DFT results

## the gas-phase dissociation GeHF2Cl⁺ → GeF2Cl + H⁺
ωB97M-V//ωB97X-D3(BJ) results
remark: not checked against measurements
dissociation energy at 0 K: 4.91 eV

## the gas-phase dissociation Ni(dmamp)2⁻ → Ni(dmamp)⁻ + dmamp, dmamp: 1-dimethylamino-2-methyl-2-propoxo
ωB97M-V//ωB97X-D3(BJ) results
remark: not checked against measurements; the double hybrid and the other functionals disagree; a ground state's spin is unsure
dissociation energy at 0 K: 4.49 eV

## the gas-phase dissociation MoOS⁺ → MoO⁺ + S
ωB97M-V//ωB97X-D3(BJ) results
remark: not checked against measurements; a ground state's spin is unsure
dissociation energy at 0 K: 3.84 eV

## gas-phase dissociation TaCl4(NHMe)⁺ → TaCl4 + NHMe⁺ (rearranged)
ωB97M-V//ωB97X-D3(BJ) results
remark: not checked against measurements
dissociation energy at 0 K: 0.41 eV

## gas-phase dissociation TeMe(NCO)⁺ → TeMe + NCO⁺
ωB97M-V//ωB97X-D3(BJ) results
remark: not checked against measurements
dissociation energy at 0 K: 6.00 eV

## gas-phase dissociation AgCl(PMe3)⁺ → AgCl⁺ + PMe3
ωB97M-V//ωB97X-D3(BJ) results
remark: not checked against measurements
dissociation energy at 0 K: 2.95 eV

## the gas-phase dissociation GeCl3(NSi2H6)⁺ → GeCl2(NSi2H6)⁺ + Cl
ωB97M-V//ωB97X-D3(BJ) results
remark: not checked against measurements
dissociation energy at 0 K: 1.97 eV

## gas-phase dissociation GaMe2(PH3)⁺ → GaMe(PH3) + CH3⁺
ωB97M-V//ωB97X-D3(BJ) results
remark: not checked against measurements
dissociation energy at 0 K: 6.05 eV

## the gas-phase dissociation Mo(CO)2(N2)⁺ → Mo(CO)(N2) + CO⁺
ωB97M-V//ωB97X-D3(BJ) results
remark: not checked against measurements; unsure, as CCSD(T) disagrees; a ground state's spin is unsure
dissociation energy at 0 K: 9.19 eV

## the gas-phase dissociation CF2ClI⁺ → CFClI + F⁺
ωB97M-V//ωB97X-D3(BJ) results
remark: not checked against measurements
dissociation energy at 0 K: 12.26 eV

## gas-phase fragmentation of the HfOBr⁻ anion to HfBr⁻ and atomic oxygen
ωB97M-V//ωB97X-D3(BJ) results
remark: not checked against measurements
dissociation energy at 0 K: 8.84 eV

## bond cleavage in isolated CoO(OH)$_{2}$⁻ giving CoO(OH) + OH⁻
ωB97M-V//ωB97X-D3(BJ) results
remark: not checked against measurements; the double hybrid and the other functionals disagree
dissociation energy at 0 K: 3.69 eV

## loss of F⁻ from gaseous (CF$_{3}$)$_{2}$CO⁻ to give CF$_{3}$C(O)CF$_{2}$, parent molecule: hexafluoroacetone
ωB97M-V//ωB97X-D3(BJ) results
remark: not checked against measurements
dissociation energy at 0 K: 2.80 eV

## gas-phase fragmentation of the IrO$_{2}$Br⁻ anion to IrO$_{2}$⁻ and atomic bromine
ωB97M-V//ωB97X-D3(BJ) results
remark: not checked against measurements
dissociation energy at 0 K: 2.03 eV

## loss of Cl⁻ from gaseous Si$_{2}$H$_{5}$Cl⁻ to give Si$_{2}$H$_{5}$, parent molecule: chlorodisilane
ωB97M-V//ωB97X-D3(BJ) results
remark: not checked against measurements
dissociation energy at 0 K: 1.13 eV

## dissociation of gas-phase IrBr(CO)⁺ into Ir(CO)⁺ and Br
ωB97M-V//ωB97X-D3(BJ) results
remark: not checked against measurements
dissociation energy at 0 K: 2.26 eV

## gas-phase dissociation AlH(iPr)⁻ → AlH⁻ + iPr
ωB97M-V//ωB97X-D3(BJ) results
remark: not checked against measurements
dissociation energy at 0 K: 2.41 eV

## the gas-phase dissociation YF⁺ → Y⁺ + F
ωB97M-V//ωB97X-D3(BJ) results
remark: not checked against measurements; a ground state's spin is unsure; spin-contaminated
dissociation energy at 0 K: 6.37 eV

## the gas-phase dissociation WCl2(NH2)⁺ → WCl(NH2)⁺ + Cl
ωB97M-V//ωB97X-D3(BJ) results
remark: not checked against measurements; a ground state's spin is unsure
dissociation energy at 0 K: 4.23 eV

## loss of H⁻ from gaseous GeH$_{2}$Br⁻ to give GeHBr
ωB97M-V//ωB97X-D3(BJ) results
remark: not checked against measurements
dissociation energy at 0 K: 3.52 eV

## gas-phase dissociation Al(nPr)Cl2⁻ → Al(nPr)Cl⁻ + Cl
ωB97M-V//ωB97X-D3(BJ) results
remark: not checked against measurements
dissociation energy at 0 K: 4.30 eV

## gas-phase fragmentation of the HfOCl$_{2}$⁻ anion to HfCl$_{2}$⁻ and atomic oxygen
ωB97M-V//ωB97X-D3(BJ) results
remark: not checked against measurements
dissociation energy at 0 K: 7.91 eV

## gas-phase dissociation Cu(O2CH)⁺ → Cu + O2CH⁺ (rearranged)
ωB97M-V//ωB97X-D3(BJ) results
remark: not checked against measurements; the double hybrid and the other functionals disagree
dissociation energy at 0 K: 2.14 eV

## the gas-phase dissociation CH2SiMe3⁺ (rearranged) → CH3Si(CH)(CH3)2 + H⁺, parent molecule: trimethylsilylmethyl radical
ωB97M-V//ωB97X-D3(BJ) results
remark: not checked against measurements
dissociation energy at 0 K: 11.46 eV

## gas-phase unimolecular decomposition of the ZnHBr cation to ZnH + Br⁺
ωB97M-V//ωB97X-D3(BJ) results
remark: not checked against measurements
dissociation energy at 0 K: 5.28 eV

## gas-phase dissociation V(O)Me⁺ → VO⁺ + CH3
ωB97M-V//ωB97X-D3(BJ) results
remark: not checked against measurements
dissociation energy at 0 K: 1.81 eV

## gas-phase dissociation MoMe(CO)2⁻ → Mo(CO)2 + CH3⁻
ωB97M-V//ωB97X-D3(BJ) results
remark: not checked against measurements; a ground state's spin is unsure
dissociation energy at 0 K: 4.05 eV

## gas-phase dissociation TeMe(SMe)⁻ → Te(SMe)⁻ + CH3
ωB97M-V//ωB97X-D3(BJ) results
remark: not checked against measurements
dissociation energy at 0 K: 0.80 eV

## the gas-phase dissociation GeH2Et⁻ → GeH2⁻ + C2H5
ωB97M-V//ωB97X-D3(BJ) results
remark: not checked against measurements
dissociation energy at 0 K: 2.39 eV

## loss of F⁻ from gaseous PF$_{2}$⁻ to give PF
ωB97M-V//ωB97X-D3(BJ) results
remark: not checked against measurements
dissociation energy at 0 K: 2.63 eV

## loss of F⁻ from gaseous MoF$_{4}$(NH$_{2}$)⁻ to give MoF$_{3}$(NH$_{2}$)
ωB97M-V//ωB97X-D3(BJ) results
remark: not checked against measurements
dissociation energy at 0 K: 3.80 eV

## gas-phase dissociation GaMe2Cl⁺ → GaMeCl + CH3⁺
ωB97M-V//ωB97X-D3(BJ) results
remark: not checked against measurements
dissociation energy at 0 K: 3.53 eV